Calculated properties

MnPt2Fe (Cmmm, No. 65); HSE12s; calculated band gap 0.00 eV
Hg2SnCs2Te4 (C2/m, No. 12), (100) slab, t_film = 8.1 Å; DFT-LDA; calculated band gap 1.10 eV
BiCuO3 (P21/c, No. 14), (001) slab, t_film = 8.4 Å; HSE06 hybrid DFT; calculated band gap 1.97 eV
Ti2NbC3 (P-3m1, No. 164), (10-10) slab, t_film = 13.3 Å; HSE06 hybrid DFT; calculated band gap 0.00 eV
YSn (P21/m); HSE06 hybrid DFT; calculated band gap 0.00 eV
Ru2Si (Pnma), (010) surface, 8.0 Å film; HSE06 hybrid DFT; calculated band gap 0.00 eV
lanthanum monoxide (I-43m, No. 217); DFT (PBEsol); calculated band gap 0.00 eV; vs experimental value: LaO (NaCl type, Fm-3m): band gap = 0 eV (metallic, no gap)
CrV (Fd-3m, No. 227), (111) slab, t_film = 6.6 Å; r2SCAN+rVV10; calculated band gap 0.00 eV
SnSiGe2 (Pmc21), (010) surface, 21.3 Å film, hydrogen-capped; optB86b-vdW (remark: doubtful: the gap is so narrow that the bands may be crossed or inverted); calculated band gap 0.12 eV
Au2Ca5 (C2/c, No. 15); DFT (PBEsol); calculated band gap 0.00 eV
GeSiS3 (P21/c, No. 14), two-dimensional crystal, 1 monolayer; HISS; calculated band gap 3.66 eV
TaZr4S10 (C2/m, No. 12); HSE06+D3(BJ); calculated band gap 0.00 eV
Ga2S2Se (I41md, No. 109); CAM-B3LYP; calculated band gap 6.30 eV
GeHfBr6 (C2/m, No. 12); DFT (PBEsol); calculated band gap 2.21 eV
Ag2MgI4 (I-42m, No. 121); HSE06 hybrid DFT; calculated band gap 3.46 eV
Al5Si (P-62m, No. 189); HSE12s; calculated band gap 0.00 eV
Mo11V (Immm, No. 71), (001) slab, t_film = 19.8 Å; DFT (PBEsol); calculated band gap 0.00 eV
β-NaFeO2-type cadmium germanium nitride; PBEsol0; calculated band gap 2.94 eV
SnCdGe2O6 (C2/c, No. 15), (001) slab, t_film = 7.9 Å; HSE06 hybrid DFT; calculated band gap 2.41 eV
LuHOS (P21/m); HSE06 hybrid DFT; calculated band gap 3.80 eV
ZnPtIrZr (I-4m2, No. 119), (100) slab, t_film = 6.1 Å; BLYP; calculated band gap 0.00 eV
Zn3IrNi2La3 (P-6, No. 174); r2SCAN meta-GGA; calculated band gap 0.00 eV
Pb2O3 (Pnma); r2SCAN+rVV10; calculated band gap 0.69 eV
CrTa8 (I4/mmm, No. 139), (110) slab, t_film = 20.6 Å; HISS; calculated band gap 0.00 eV
InSbS (C2/m), sheet, 4 layers; HSEsol; calculated band gap 1.60 eV
Zn2SrK2S4 (C2/m, No. 12); HSE06 hybrid DFT; calculated band gap 3.20 eV
MoTaC2 (P2, No. 3); HSE06 hybrid DFT; calculated band gap 0.00 eV
diphosphorus trisulfide (Pmn21, No. 31), two-dimensional crystal, 4-layer slab; r2SCAN meta-GGA; calculated band gap 2.67 eV
Ca2Sr3Ba4 (C2/m, No. 12), (110) slab, t_film = 12.5 Å; r2SCAN meta-GGA; calculated band gap 0.00 eV
AlRh2Mn (Fm-3m, No. 225), (110) slab, t_film = 4.2 Å; HISS; calculated band gap 0.00 eV
titanium monoselenide (P-6m2, No. 187); DFT (PBEsol); calculated band gap 0.00 eV
Zn2HgMgS4 (R3m, No. 160), (11-20) slab, t_film = 5.9 Å; r2SCAN meta-GGA; calculated band gap 2.54 eV